Al3PtY10 [P63/mmc] by r2SCAN => Y 4d partial density of states at the Fermi level per eV per Y atom 0.79, Pt 5d partial density of states at the Fermi level per eV per Pt atom 0.10, Al 3p partial density of states at the Fermi level per eV per Al atom 0.35
Rh5MgCa2B2 [P4/mbm] by r2SCAN => Ca 3d partial density of states at the Fermi level per eV per Ca atom 0.13, Rh 4d partial density of states at the Fermi level per eV per Rh atom 0.36, B 2p partial density of states at the Fermi level per eV per B atom 0.21
Ga2Ba [Imma] by r2SCAN => Ba 5d partial density of states at the Fermi level per eV per Ba atom 0.12, Ga 4s partial density of states at the Fermi level per eV per Ga atom 0.029, Ga 4p partial density of states at the Fermi level per eV per Ga atom 0.12
Th2LaK3Te6 [C2/m] by r2SCAN+rVV10 => La 5d partial density of states at the Fermi level per eV per La atom 1.45, La 4f partial density of states at the Fermi level per eV per La atom 0.14, Th 6d partial density of states at the Fermi level per eV per Th atom 1.57, Th 5f partial density of states at the Fermi level per eV per Th atom 0.50, Te 5s partial density of states at the Fermi level per eV per Te atom 0.004, Te 5p partial density of states at the Fermi level per eV per Te atom 0.10
Pt8CoW2 [C2/m] by r2SCAN => W 5d partial density of states at the Fermi level per eV per W atom 1.02, Co 3d partial density of states at the Fermi level per eV per Co atom 0.58, Pt 5d partial density of states at the Fermi level per eV per Pt atom 0.58
RhHfGe [Pnma] by r2SCAN => Hf 5d partial density of states at the Fermi level per eV per Hf atom 0.85, Rh 4d partial density of states at the Fermi level per eV per Rh atom 0.69, Ge 4s partial density of states at the Fermi level per eV per Ge atom 0.013, Ge 4p partial density of states at the Fermi level per eV per Ge atom 0.28
Au4La3Sr3 [Amm2] by r2SCAN => Sr 4d partial density of states at the Fermi level per eV per Sr atom 0.59, La 5d partial density of states at the Fermi level per eV per La atom 1.26, La 4f partial density of states at the Fermi level per eV per La atom 0.11, Au 5d partial density of states at the Fermi level per eV per Au atom 0.049
Sc3Ca [P-6m2] by r2SCAN => Ca 3d partial density of states at the Fermi level per eV per Ca atom 0.41, Sc 3d partial density of states at the Fermi level per eV per Sc atom 0.73
Zn3Au4Ca2Ge [P-4m2] by r2SCAN => Ca 3d partial density of states at the Fermi level per eV per Ca atom 0.45, Au 5d partial density of states at the Fermi level per eV per Au atom 0.068, Zn 3d partial density of states at the Fermi level per eV per Zn atom 0.007, Ge 4s partial density of states at the Fermi level per eV per Ge atom 0.043, Ge 4p partial density of states at the Fermi level per eV per Ge atom 0.47
MnVGe [Pnma] by r2SCAN => V 3d partial density of states at the Fermi level per eV per V atom 0.54, Mn 3d partial density of states at the Fermi level per eV per Mn atom 0.30, Ge 4s partial density of states at the Fermi level per eV per Ge atom 0.006, Ge 4p partial density of states at the Fermi level per eV per Ge atom 0.063
ZnBa2GeN [P21/m] by r2SCAN+rVV10 => Ba 5d partial density of states at the Fermi level per eV per Ba atom 0.20, Zn 3d partial density of states at the Fermi level per eV per Zn atom 0.027, Ge 4s partial density of states at the Fermi level per eV per Ge atom 0.014, Ge 4p partial density of states at the Fermi level per eV per Ge atom 1.00, N 2p partial density of states at the Fermi level per eV per N atom 0.25
ZnIrHfSc [F-43m] by r2SCAN => Sc 3d partial density of states at the Fermi level per eV per Sc atom 0.38, Hf 5d partial density of states at the Fermi level per eV per Hf atom 0.61, Ir 5d partial density of states at the Fermi level per eV per Ir atom 0.22, Zn 3d partial density of states at the Fermi level per eV per Zn atom 0.011
Al3Ni2Er [P6/mmm] by r2SCAN => Er 5d partial density of states at the Fermi level per eV per Er atom 0.53, Ni 3d partial density of states at the Fermi level per eV per Ni atom 0.29, Al 3p partial density of states at the Fermi level per eV per Al atom 0.20
ZrGaSr2S5 [Cmc21] by r2SCAN => Sr 4d partial density of states at the Fermi level per eV per Sr atom 0.058, Ga 4s partial density of states at the Fermi level per eV per Ga atom 0.23, Ga 4p partial density of states at the Fermi level per eV per Ga atom 0.10, Zr 4d partial density of states at the Fermi level per eV per Zr atom 1.06, S 3p partial density of states at the Fermi level per eV per S atom 0.059
GaSrBaGe [Amm2] by r2SCAN => Ba 5d partial density of states at the Fermi level per eV per Ba atom 0.34, Sr 4d partial density of states at the Fermi level per eV per Sr atom 0.43, Ga 4s partial density of states at the Fermi level per eV per Ga atom 0.013, Ga 4p partial density of states at the Fermi level per eV per Ga atom 0.60, Ge 4s partial density of states at the Fermi level per eV per Ge atom 0.004, Ge 4p partial density of states at the Fermi level per eV per Ge atom 0.22
NpCuSrSe4 [P21/m] by r2SCAN => Sr 4d partial density of states at the Fermi level per eV per Sr atom 0.046, Cu 3d partial density of states at the Fermi level per eV per Cu atom 0.25, Np 6d partial density of states at the Fermi level per eV per Np atom 0.084, Np 5f partial density of states at the Fermi level per eV per Np atom 1.27, Se 4p partial density of states at the Fermi level per eV per Se atom 0.27
NpTe3 [Cmcm] by r2SCAN+rVV10 => Np 6d partial density of states at the Fermi level per eV per Np atom 0.042, Np 5f partial density of states at the Fermi level per eV per Np atom 0.29, Te 5s partial density of states at the Fermi level per eV per Te atom 0.017, Te 5p partial density of states at the Fermi level per eV per Te atom 0.24
CaNi2As2 [I4/mmm] by r2SCAN => Ca 3d partial density of states at the Fermi level per eV per Ca atom 0.25, Ni 3d partial density of states at the Fermi level per eV per Ni atom 0.61, As 4s partial density of states at the Fermi level per eV per As atom 0.033, As 4p partial density of states at the Fermi level per eV per As atom 0.30
SnBiBa2Te5 [Cmc21] by r2SCAN+rVV10 => Ba 5d partial density of states at the Fermi level per eV per Ba atom 0.056, Bi 6s partial density of states at the Fermi level per eV per Bi atom 0.005, Bi 6p partial density of states at the Fermi level per eV per Bi atom 0.065, Sn 5s partial density of states at the Fermi level per eV per Sn atom 0.44, Sn 5p partial density of states at the Fermi level per eV per Sn atom 0.088, Te 5s partial density of states at the Fermi level per eV per Te atom 0.010
Ta2WTe4Se2 [P3m1] by r2SCAN+rVV10 => Ta 5d partial density of states at the Fermi level per eV per Ta atom 0.73, W 5d partial density of states at the Fermi level per eV per W atom 0.063, Te 5s partial density of states at the Fermi level per eV per Te atom 0.005, Te 5p partial density of states at the Fermi level per eV per Te atom 0.19, Se 4p partial density of states at the Fermi level per eV per Se atom 0.017
PdCuAsS2 [Cmc21] by r2SCAN => Cu 3d partial density of states at the Fermi level per eV per Cu atom 0.27, Pd 4d partial density of states at the Fermi level per eV per Pd atom 0.27, As 4s partial density of states at the Fermi level per eV per As atom 0.075, As 4p partial density of states at the Fermi level per eV per As atom 0.12, S 3p partial density of states at the Fermi level per eV per S atom 0.31
CrIrPt2 [P4/mmm] by r2SCAN => Cr 3d partial density of states at the Fermi level per eV per Cr atom 1.23, Ir 5d partial density of states at the Fermi level per eV per Ir atom 1.09, Pt 5d partial density of states at the Fermi level per eV per Pt atom 0.85
Au4CaSb [F-43m] by r2SCAN => Ca 3d partial density of states at the Fermi level per eV per Ca atom 0.19, Au 5d partial density of states at the Fermi level per eV per Au atom 0.077, Sb 5s partial density of states at the Fermi level per eV per Sb atom 0.092, Sb 5p partial density of states at the Fermi level per eV per Sb atom 0.81
ZnZrY2 [P4/mmm] by r2SCAN => Y 4d partial density of states at the Fermi level per eV per Y atom 0.61, Zr 4d partial density of states at the Fermi level per eV per Zr atom 0.67, Zn 3d partial density of states at the Fermi level per eV per Zn atom 0.009